First-principles data

SnSr2O4 in P42/ncm, inner-shell 1s electrons of O atoms, reference: IrO2, in space group 136 by r2SCAN -> EB measured from E_VBM 527.76 eV, XPS chemical shift -2.24 eV, initial-state term of the binding energy shift ΔEB -3.89 eV, core-level shift due to final-state effects 1.66 eV
chalcopyrite SnZnN2, mobile electrons by r²SCAN + spin-orbit coupling (remark: The undoped crystal's own electrons and holes change the coefficient by 10 μV/K or more up to 10¹⁸ per cm³ at 600 K and up to 10¹⁸ at 900 K, and the second set's often at heavier doping and lower temperature too. Those values hang on the gap, and on giving electrons and holes the same relaxation time. r2SCAN usually makes a gap too narrow. HSE06 gives these bands a gap of 1.18 eV) -> maximum PF/τ at 300 K 0.86 ×10¹⁰ W/(m K² s), maximum PF/τ at 600 K 2.5 ×10¹⁰ W/(m K² s), maximum PF/τ at 900 K 4.8 ×10¹⁰ W/(m K² s)
Ga5Fe6 in C2/m, 300 K by r2SCAN -> upper cut-off frequency enclosing 50% of the integrated spectral thermal conductivity κ(ω) 51 cm-1, upper cut-off frequency enclosing 90% of the integrated spectral thermal conductivity κ(ω) 161 cm-1
Al2CaS4 in Fddd by r2SCAN -> convex hull distance ΔE_hull 0.0 meV atom⁻¹, cohesive energy (E_coh) 4.65 eV atom⁻¹, calculated density 2.41 g/cm³
Nb2O3 in R-3 by r2SCAN (remark: without LO-TO splitting) -> highest phonon wavenumber at q = 0 (without LO–TO splitting) 719 cm-1
KAlP4O12 in C2/m, holes by HSE06 + spin-orbit coupling (remark: The holes are so heavy that they may hop rather than move in bands, which the calculation assumes) -> Seebeck coefficient S at T = 600 K and doping concentration 1e+18 cm⁻³ 744 μV/K, Seebeck coefficient S at T = 600 K and doping concentration 1e+19 cm⁻³ 546 μV/K, Seebeck coefficient S at T = 600 K and doping concentration 1e+20 cm⁻³ 347 μV/K, Seebeck coefficient S at T = 600 K and doping concentration 1e+21 cm⁻³ 148 μV/K
Sb4Te3 in R-3m by r²SCAN+rVV10 -> 298 K rms displacement ⟨u_c²⟩^(1/2) of antimony atoms 0.145 Å, u_rms of Sb perpendicular to c at 298 K 0.117 Å, 298 K rms displacement ⟨u_c²⟩^(1/2) of tellurium atoms 0.117 Å, u_rms of Te perpendicular to c at 298 K 0.113 Å
GaZn2AgS4 in I-42m, 300 K by r2SCAN -> median mean free path of heat-carrying phonons 87 nm, median phonon group velocity (heat-carrying modes) 2.2 km s⁻¹, median lifetime of the phonons responsible for heat conduction 39 ps